DFT results

Sn at the coherent interface of Cu(111) with two sheets of h-BN, one solute atom per 0.66 nm², matched at 1:1 surface cells, rotated by 0°, BN strained by 0.7% and 0.7% by r2SCAN+rVV10 (remark: not checked against measurements; an idealized interface, with no sites tried inside the BN) → solute free-surface segregation energy, Cu fracture surface vs bulk Cu substitutional site (negative if favourable) -1.53 eV
pre-reaction complex for the gas-phase abstraction reaction TaF5 + SiCl3 → TaF4 + SiCl3F, total electron spin 1/2 by ωB97X-D3(BJ) → length of the Ta–F bond that is cleaved in the reaction 1.90 Å, MBO of the Ta–F bond that breaks in the reaction 0.92, Si–F distance (bond formed in the reaction) 2.77 Å, Mayer bond order of the Si–F bond formed in the reaction 0.05
gaseous c-C4F6, name: hexafluorocyclobutene by ωB97M-V//ωB97X-D3(BJ) → C 2p character of the added electron's orbital in the geometry-optimised anion 64 %, F 2p character of the added electron's orbital in the geometry-optimised anion 14 %, C 2s character of the added electron's orbital in the geometry-optimised anion 13 %, added-electron orbital character not attributable to occupied free-atom shells (geometry-optimized anion) 9 %, RMS radius of the excess-electron orbital in the relaxed anion 1.8 Å
single Cu adatom on bare α-quartz SiO2(0001), closed by siloxane bridges by transition-state theory on rev-vdW-DF2 (remark: the same calculation in r2SCAN+rVV10 missed its lab check on barriers; the search for paths was incomplete; the prefactor is assumed, and may be tenfold off; only a scale, as the barrier is under 3 kT) → adatom hop rate per path along the easy diffusion direction at 25 °C 2.3e+12 s⁻¹, adatom hop rate per path along the easy diffusion direction at 100 °C 3.5e+12 s⁻¹, adatom hop rate per path along the easy diffusion direction at 250 °C 6.1e+12 s⁻¹, adatom hop rate per path along the easy diffusion direction at 400 °C 9e+12 s⁻¹
surface reaction BN(ads) → B(ads) + N(ads) on Ir(111) by optB88-vdW//rev-vdW-DF2 (remark: not checked against measurements) → energy change of the surface reaction, each species adsorbed on its own -0.37 eV
Mo(C6H6)2(a) → Mo(C6H6)(a) + C6H6(a) on hydrogen-precovered molybdenum (110) at 4.6 H nm⁻², supercell area of 1.75 nm² by RPBE//rev-vdW-DF2 (remark: a lower path, on which other bonds change too, may exist; the path may rise further; only an estimate, as no saddle converged) → forward barrier E_a,fwd, referenced to the adsorbed reactant 0.91 eV
reaction IrO2H2(g) + e⁻ → IrO2H(g) + H⁻(g) by ωB97M-V//ωB97X-D3(BJ) (remark: not checked against measurements) → reaction threshold energy from thermochemistry at 0 K 1.08 eV
the gas-phase reaction [LuMe3]2 → 2 LuMe3 by ωB97M(2)//PBE0-D3(BJ) (remark: not checked against measurements) → enthalpy change of dissociation at 298 K 231.1 kJ mol⁻¹
non-crystalline SiCN hydrogenated to 39 at.% H (cell formula Si36N22C28H54), reaction Si-C + CH3OH → Si-OCH3 + H-C of one molecule with one Si-C bond, site selected as typical, Si–C distance 1.89 Å, first shell of 3 N and 1 C for the attacked Si, 2 H and 2 Si for the leaving C, Si–C–neighbor angles 107°, 110°, 115° by transition-state theory on r2SCAN+rVV10 (remark: not checked against measurements; the glass is a bond-switching model; may be several orders of magnitude too high; no tunnelling or back reaction) → base-10 logarithm of the unimolecular rate constant in s⁻¹ for reaction of the pre-reactive complex at 25 °C -40.4, reaction rate per bond at 25 °C in equilibrium with a gas reservoir at 1 bar (log10 of the value in s⁻¹) -40.4
bare TiN(100), reaction RuCp2 → C10H9Ru* + H* (by C-H scission, on the surface's metal atoms; RuCp2 = bis(cyclopentadienyl)ruthenium), 1.16 nm² cell by rev-vdW-DF2//r2SCAN+rVV10 (remark: r2SCAN+rVV10 missed its lab check on barriers) → ΔE‡ (from the adsorbed state) 1.44 eV, E_TS − E(separated reactants) 0.84 eV
gas-phase dissociation MoO2Cl(OMe) → MoO2(OMe) + Cl by B2GP-PLYP-D3(BJ)//ωB97X-D3(BJ) (remark: not checked against measurements) → dissociation energy at 0 K 4.44 eV
cristobalite-like germanium diselenide (I-42d), Zn interstitial (Zn_i) by r2SCAN+rVV10 (remark: this charge state isn't settled) → d_NN(Zn–Se) at q = +2 2.49 Å, d_NN(Zn–Se) at q = +1 2.41 Å, d_NN(Zn–Se) at q = 0 2.43 Å
all-amorphous Al2O3-on-In3GaZn2O8 stack, O atom (bonded to 1 H at 0.98 Å, 1 Zn at 2.13 Å and 2 In at 2.20 to 2.32 Å; bonded to the added H; 7.3 Å into the amorphous In3GaZn2O8 from the interface) at an O vacancy with added 2 H (charge +4; 5.7 Å into the amorphous In3GaZn2O8 from the interface) in a stack by HSE06 (remark: one small model of the interface; includes a wider rearrangement of the stack; the passivant doesn't stay bonded at the defect; the defect has rebonded away from its first site) → ground-state IAO charge of O -0.84 e
alpha-germanium telluride (R3m), F atom occupying a Te lattice site (FTe) by HSE06 → d_NN(F–Ge) at q = +1 1.83 Å, off-centre displacement of the F atom at charge +1 0.84 Å, d_NN(F–Ge) at q = -1 1.86 Å, off-centre displacement of the F atom at charge -1 1.03 Å
scandium trialuminide (Pm-3m), Ir atom occupying an Al lattice site (IrAl) by r2SCAN → partial charge on iridium from Bader analysis -3.49 e, atomic magnetic moment of iridium 0.0 μ_B, Ω_rel -3.6 Å3, closest Ir-Al contact 2.76 Å, closest Ir-Sc contact 2.95 Å
a-InGaZnO4 (low density, 5.53 g/cc), Zn atom (bonded to 4 O; 2.42 Å from the defect) at interstitial H (charge -1; as a hydroxyl; nearest metals Zn at 2.3 Å, Zn at 2.4 Å, Ga at 3.0 Å, In at 3.0 Å and Zn at 3.0 Å) by r2SCAN (remark: such values missed their lab check; a learned potential made the glass; metals trap two of the electrons, and in HSE06 such forms are almost never as stable as charge +1; includes a lasting rearrangement of the glass; the sign means little, as η is near 1) → ⁶⁷Zn quadrupolar coupling constant C_Q -3.8 MHz, asymmetry η_Q of the quadrupole coupling tensor 0.92
splitting of surface-bound Ta(HI)NI into surface-bound TaNI and HI on the nitrogen-terminated (10-11) face of the epsilon phase of TaN by harmonic transition-state theory on rev-vdW-DF2 (remark: this method missed its lab check on barriers) → log10 of the rate constant of the forward reaction in s⁻¹ at 200 °C 9.2, log10 of the rate constant of the forward reaction in s⁻¹ at 300 °C 9.7, log10 of the rate constant of the forward reaction in s⁻¹ at 400 °C 10.0, log10 of the reverse rate coefficient in s⁻¹ per surface site at 300 °C, for unit coverages of the reacting species 7.7
m-hafnium oxide, Ta interstitial (Ta_i), total magnetic moment 0 μB for q = +3 and 1 μB for q = +2 by HSE06 (remark: the spin is unsure; a lower electronic state was found; such values missed their lab check) → Franck–Condon relaxation energy in charge state +3 after a vertical transition from charge state +2 0.92 eV, Huang-Rhys parameter for charge state +3, from the relaxed geometry of charge state +2 26, effective harmonic phonon energy of the q = +3 potential energy curve in the +3/+2 configuration coordinate diagram 28 meV, Franck–Condon relaxation energy in charge state +2 after a vertical transition from charge state +3 0.95 eV, Huang-Rhys parameter for charge state +2, from the relaxed geometry of charge state +3 26, effective harmonic phonon energy of the q = +2 potential energy curve in the +3/+2 configuration coordinate diagram 29 meV
HfO2/SiO2 on s-Si0.75Ge0.25(001) (pseudomorphic to Si), Si atom (bonded to 1 P at 2.29 Å, 2 Si at 2.37 to 2.38 Å and 1 Ge at 2.40 Å; bonded to the added P; 1.8 Å into the Si0.75Ge0.25 from the Si0.75Ge0.25/SiO2 interface at the channel's upper face) at a Si dangling bond (backed by one Ge, one O and one Si) with P in place of the Si (charge 0; 0.5 Å into the Si0.75Ge0.25 from the Si0.75Ge0.25/SiO2 interface at the channel's upper face) in a stack by HSE06 (remark: one small model of the interface; the alloy is an ordered stand-in) → ground-state IAO charge of Si -0.01 e
F substituting for C in a Ti3AlC(001)/monoclinic HfO2(001)/Ti3AlC(001) stack, 2.1 Å deep in the electrode from interface 1, site with 6 Ti nearest neighbours, areal density 7.5×10¹³ cm⁻² by LAK (remark: one site in one model; includes a wider rearrangement of the stack; only its sign was checked against measurements) → electron barrier shift (positive for an increase in effective work function) 0.06 eV
gas-phase reaction SeH(NMe2) → SeH + NMe2 by CCSD(T)//PBE0-D3(BJ) (remark: not checked against measurements) → bond dissociation enthalpy, ΔH_298 205.3 kJ mol⁻¹
D022 TaGa3, structure optimized with r2SCAN by r2SCAN → a-axis ρ₀λ figure of merit in the constant-mean-free-path approximation 47.2 ×10⁻¹⁶ Ω m², resistivity–mean free path product for transport along c, constant-λ approximation 37.1 ×10⁻¹⁶ Ω m², ρλ product (constant mean free path, from the direction-averaged conductivity) 43.3 ×10⁻¹⁶ Ω m²
clean C54-TiSi2(001), reaction Hf(NMe2)4 → C8H23HfN4* + H* (by C-H scission; Hf(NMe2)4 = tetrakis(dimethylamido)hafnium) at a full inhibitor layer of butanal (bound by butanal → C4H7O* + H*; 3.8 per nm²), less one molecule per cell,, surface cell area 1.57 nm² by r2SCAN+rVV10 (remark: not checked against measurements; the inhibitors move aside, over an unknown barrier; the slab has a lower form) → E_TS − E(separated reactants) 0.26 eV, ΔE‡ (from the adsorbed state) 1.28 eV, shift of the transition-state energy by the inhibitor, inhibited less uninhibited surface, each at its best site 2.72 eV
the aqueous cleavage of the Si-N bond of Si(NH2)-NH at a corner of the cage Si4(NH)6, whose other corners bear H (a cluster model of silicon nitride) by F⁻, 3 further explicit waters, etchant at 1 mol/L, associative path by LC-ωPBE-D3(BJ)/SMD//B3LYP-D4 (remark: this method missed its lab check; in ωB97M-V/SMD it lies below a neighboring minimum, so is no barrier from that side) → Gibbs free energy change from the isolated reactants to transition state 3 (silicon–nitrogen bond scission) at 25 °C 46.5 kJ mol⁻¹
gaseous WHCl⁻, sextet, anion of: chlorohydridotungsten by B2GP-PLYP-D3(BJ)//ωB97X-D3(BJ) → ΔE_el(sextet → quartet) 0.28 eV
H_i point defect near the interface of a-HfO2 on a-SiO2, host a-SiO2, depth from interface 1: 2.1 Å, bonded neighbors: 1 O at q = +1, 1 Hf and 1 Si at q = -1 by HSE06 (remark: one site in one model; its depth differs with its charge) → net spin magnetic moment in charge state -1 0.00 μ_B, shortest bond length of the H atom, to Si, charge state -1 1.595 Å, intrinsic atomic orbital (IAO) partial charge of H in charge state -1 -0.22 e
Ir3Si5 (P21/c) by r2SCAN+rVV10//rev-vdW-DF2 → enthalpy of formation at 298 K (harmonic approximation) -0.658 eV per atom
Si(111) with one H bonded to every outermost Si atom, etch step (*Si)SiF3 + HF(g) + HF(g) → *SiH + HF(g) + SiF4(g) (HF breaking the last Si-Si back bond, with a second HF as the proton's relay; once the site has reacted with 2 HF), 1.15 nm² supercell by RPBE//r2SCAN+rVV10 (remark: r2SCAN+rVV10 missed its lab check on barriers) → ΔE‡ relative to the adsorbed state 2.01 eV, transition-state energy vs. reactants at infinite separation 1.74 eV, E_TS − E_intermediate for the reverse step 3.49 eV
gas-phase ligand exchange TiCpCl3 + BH3 → TiHCpCl2 + BH2Cl by collision-limit rate theory on ωB97M-V//ωB97X-D3(BJ) (remark: not checked against measurements; no saddle was found, and the real rate may be far lower) → upper bound on log₁₀(k_∞/k_coll) at 100 °C -5.9, upper bound on log₁₀(k_∞/k_coll) at 200 °C -4.7, upper bound on log₁₀(k_∞/k_coll) at 300 °C -3.9, upper bound on log₁₀(k_∞/k_coll) at 400 °C -3.3
the reaction Ru(Me-amd)2(CO)2* + H* → Ru(Me-amd)(CO)2* + HMe-amd* on Al-terminated RuAl(100), HMe-amd: N,N'-dimethylacetamidine, Me-amd: N,N'-dimethylacetamidinate by optB88-vdW//rev-vdW-DF2 (remark: this method puts whole depositions too far uphill) → energy change of the surface reaction, each species adsorbed on its own -2.75 eV
Be + Se system (two neutral atoms in free space), lowest potential curve found, separated-atom asymptote set to zero by scalar-relativistic r2SCAN (remark: not checked against measurements) → pair potential V(r) at r = 0.35 Å 812.7 eV, pair potential V(r) at r = 0.4 Å 593.3 eV, pair potential V(r) at r = 0.45 Å 434.5 eV, pair potential V(r) at r = 0.5 Å 319.7 eV, pair potential V(r) at r = 0.6 Å 179.7 eV, pair potential V(r) at r = 0.7 Å 107.3 eV
Ga/Ta-codoped ZrO2 in the antipolar Pbca phase, 12.5 cation% Ga and 12.5 cation% Ta, fully relaxed, single Zr24Ga4Ta4O64 SQS by r2SCAN+rVV10 → cell volume per cation 32.62 Å3